Simulation summary

Al3Pd2 [P-3m1, no. 164], D5₁₃ structure, (10-11)[-12-10] shear, all other stress components relaxed / DFT-r2SCAN (remark: the indices depend on the axes' setting, which may be turned 180° about c from the usual one) / relative volume change at 1.4% shear strain 0.0 % / relative volume change at 3.5% shear strain 0.1 % / relative volume change at 7% shear strain 0.2 % / relative volume change at 10.5% shear strain 0.5 % / relative volume change at 14% shear strain 0.8 % / relative volume change at 17.5% shear strain 1.3 %
InSb [F-43m, no. 216], fully relaxed (111)[1-10] shear deformation / DFT-r2SCAN / relative volume change at 21% shear strain -1.2 % / relative volume change at 24.5% shear strain -1.7 % / relative volume change at 28% shear strain -2.4 % / relative volume change at 31.5% shear strain -3.4 % / relative volume change at 35% shear strain -4.6 %
Pd [Fm-3m, no. 225], [100] tensile deformation with full transverse and shear relaxation / DFT-r2SCAN (remark: a lower, probably false magnetic state was set aside; past the first instability in r2SCAN) / volume change at 7.5% tensile strain 1.5 % / volume change at 10% tensile strain 2.4 % / volume change at 12.5% tensile strain 3.5 % / volume change at 15% tensile strain 4.7 % / volume change at 17.5% tensile strain 6.1 % / volume change at 20% tensile strain 7.5 %
AlN [F-43m, no. 216], [110] tensile deformation with full transverse and shear relaxation / DFT-r2SCAN / volume change at 15% tensile strain 3.6 % / volume change at 17.5% tensile strain 2.6 % / volume change at 18.6% tensile strain 1.9 % / volume change at 20% tensile strain 0.6 %
Al3V [I4/mmm, no. 139], D0₂₂, ideal tension in [001], relaxed transverse and shear stresses / DFT-r2SCAN (remark: run without spin, though a magnetic state lies lower at the highest stress) / volume change at 1% tensile strain 0.7 % / volume change at 2.5% tensile strain 1.8 % / volume change at 5% tensile strain 3.8 % / volume change at 7.5% tensile strain 5.8 % / volume change at 10% tensile strain 8.0 % / volume change at 12.5% tensile strain 10.2 %
Mo [Im-3m, no. 229], ordered alloy formed by replacing 1 out of every 16 Mo atoms with V, Mo15V (Pm-3m), neutral cell, [100] uniaxial tension with lateral and shear stresses relaxed / DFT-r2SCAN / volume change at 15% tensile strain 5.6 % / volume change at 17.5% tensile strain 5.9 %
Al2MgO4 [Fd-3m, no. 227], spinel-type structure, tensile loading in the [110] direction, remaining stresses relaxed to zero / DFT-r2SCAN (remark: past the first instability in r2SCAN) / volume change at 17.5% tensile strain 2.8 % / volume change at 20% tensile strain 3.3 % / volume change at 22.5% tensile strain 4.0 % / volume change at 25% tensile strain 5.0 % / volume change at 27.5% tensile strain 6.2 % / volume change at 30% tensile strain 7.4 %
AsIn [F-43m, no. 216], (111)[11-2] shear superimposed on a constant hydrostatic tensile stress of 2 GPa, other stress components relaxed, stress and strain relative to the hydrostatic state / DFT-r2SCAN / relative volume change at 1.4% shear strain 0.0 % / relative volume change at 3.5% shear strain 0.0 % / relative volume change at 7% shear strain -0.1 % / relative volume change at 10.5% shear strain -0.3 % / relative volume change at 14% shear strain -0.5 % / relative volume change at 17.5% shear strain -0.8 %
FLi [Fm-3m, no. 225], [111] tensile deformation with full transverse and shear relaxation / DFT-r2SCAN / volume change at 1% tensile strain 0.7 % / volume change at 2.5% tensile strain 1.7 % / volume change at 5% tensile strain 3.6 % / volume change at 7.5% tensile strain 5.6 % / volume change at 10% tensile strain 7.8 % / volume change at 12.5% tensile strain 10.3 %
Ru [P6_3/mmc, no. 194], ordered alloy formed by replacing 1 out of every 16 Ru atoms with Ca, P-6m2 Ru15Ca cell, zero net charge, [0001] tensile loading, transverse and shear stresses relaxed / DFT-r2SCAN (remark: run without spin, though a magnetic state lies lower at the highest stress) / volume change at 1% tensile strain 0.5 % / volume change at 2.5% tensile strain 1.3 % / volume change at 5% tensile strain 2.7 % / volume change at 7.5% tensile strain 4.2 % / volume change at 10% tensile strain 5.7 % / volume change at 12.5% tensile strain 7.2 %
AsGa [F-43m, no. 216], ordered alloy formed by replacing 1 out of every 8 As atoms with P, electrically neutral F-43m cell of Ga8As7P, shear loading along [11-2] on (111), fully relaxed apart from the imposed shear / DFT-r2SCAN / relative volume change at 21% shear strain -0.8 % / relative volume change at 24.5% shear strain -1.2 % / relative volume change at 28% shear strain -1.7 % / relative volume change at 31.5% shear strain -2.2 % / relative volume change at 35% shear strain -3.0 % / relative volume change at 38.5% shear strain -3.8 %
TaN [P-62m], ε-phase structure, in tension along [10-10], other stresses relaxed / DFT-r2SCAN / volume change at 15% tensile strain 6.9 % / volume change at 17.5% tensile strain 7.7 % / volume change at 20% tensile strain 8.0 % / volume change at 22.5% tensile strain 7.8 % / volume change at 25% tensile strain 5.0 %
HfSi2 [Cmcm, no. 63], C49 phase (c < a < b setting), (010)[001] shear, remaining stress components relaxed to zero / DFT-r2SCAN / relative volume change at 1.4% shear strain 0.0 % / relative volume change at 3.5% shear strain 0.2 % / relative volume change at 7% shear strain 0.6 % / relative volume change at 10.5% shear strain 1.4 % / relative volume change at 14% shear strain 2.3 % / relative volume change at 17.5% shear strain 3.3 %
BeSe [F-43m, no. 216], fully relaxed (111)[-1-12] shear deformation / DFT-r2SCAN / relative volume change at 21% shear strain 0.4 % / relative volume change at 24.5% shear strain 0.8 % / relative volume change at 28% shear strain 1.4 % / relative volume change at 29.8% shear strain 2.0 % / relative volume change at 30.6% shear strain 2.4 % / relative volume change at 31.5% shear strain 3.9 %
Ag [Fm-3m, no. 225], [100] tensile deformation with full transverse and shear relaxation / DFT-r2SCAN (remark: past the first instability in r2SCAN) / volume change at 27.5% tensile strain 12.5 % / volume change at 30% tensile strain 14.3 % / volume change at 32.5% tensile strain 16.0 % / volume change at 35% tensile strain 17.8 % / volume change at 37.5% tensile strain 19.6 % / volume change at 40% tensile strain 21.5 %
BP [F-43m, no. 216], fully relaxed (111)[11-2] shear deformation / DFT-r2SCAN / relative volume change at 21% shear strain -0.3 % / relative volume change at 24.5% shear strain -0.5 % / relative volume change at 28% shear strain -0.8 % / relative volume change at 31.5% shear strain -1.1 % / relative volume change at 35% shear strain -1.5 % / relative volume change at 38.5% shear strain -1.8 %